First-principles data

Compound; Symmetry; System; Theory; Result
ZrTiPt2Si2; Pmc21; Cu substituting for Pt (next to 2 Pt, 4 Si, 4 Ti and 2 Zr), 1 in 8; PBEsol; density of states within about 0.4 eV of the Fermi energy 0.427 states/eV per atom
Li3Tl; Fm-3m; point defect V_Li^{0} (next to 4 Li and 4 Tl), cell size N_atoms = 32; TASK; density of states within about 0.4 eV of the Fermi energy 0.350 states/eV per atom
Zr3Zn3N; Fd-3m; Al substituting for Zn (12-fold site), 1 in 12; r2SCAN+rVV10; density of states within about 0.4 eV of the Fermi energy 0.588 states/eV per atom
La2PdZn4Ga3; P-4m2; point defect V_La^{0}, cell size N_atoms = 30; rev-vdW-DF2; density of states within about 0.4 eV of the Fermi energy 0.433 states/eV per atom
La2AsSe; Pmmn; -; r2SCAN+D3(BJ); density of states within about 0.4 eV of the Fermi energy 0.393 states/eV per atom
SrLa3Au4; P4/mmm; point defect Sr_La^{0} (site 3 of 3), cell size N_atoms = 32; PBEsol; density of states within about 0.4 eV of the Fermi energy 0.766 states/eV per atom
Zr3Ta2Ti3Si8; Pm; neutral Ti vacancy (site 2 of 3), 32-atom cell; PBEsol; density of states within about 0.4 eV of the Fermi energy 0.429 states/eV per atom
NbGe2; P6422; neutral Ge-on-Nb antisite, 27-atom cell; PBEsol; density of states within about 0.4 eV of the Fermi energy 0.364 states/eV per atom
V4AgGaC2; P-6m2; -; BEEF-vdW; density of states within about 0.4 eV of the Fermi energy 0.638 states/eV per atom
Pd7InGe2; Fmmm; -; vdW-DF; density of states within about 0.4 eV of the Fermi energy 0.306 states/eV per atom
TaNbMnRu3; I4/mmm; -; MS-PBEl; "density of states within about 0.4 eV of the Fermi energy 0.562 states/eV per atom; spin polarisation of the electronic states near the Fermi level 10.58 %; maximum local spin moment 3.842 Bohr magnetons"
TiSnPt2Se8; C2/m; -; HSE12s; density of states within about 0.4 eV of the Fermi energy 0.140 states/eV per atom
Mo2AsP2; Cm; -; PBEsol; "density of states within about 0.4 eV of the Fermi energy 0.416 states/eV per atom; formation energy referenced to the C2/m phases of Mo2P3 and Mo2As3 8.496 meV/atom"
Sr2Ir3PtGa4; P-4m2; -; BLYP; density of states within about 0.4 eV of the Fermi energy 0.381 states/eV per atom
TiTa2Mo; Immm; point defect Zr_Ta, substitution level 1/18; r2SCAN+rVV10; density of states within about 0.4 eV of the Fermi energy 1.107 states/eV per atom
TaPd7; C2/m; point defect V_Pd^{0} (next to 8 Pd and 4 Ta), cell size N_atoms = 32; PBEsol; density of states within about 0.4 eV of the Fermi energy 0.599 states/eV per atom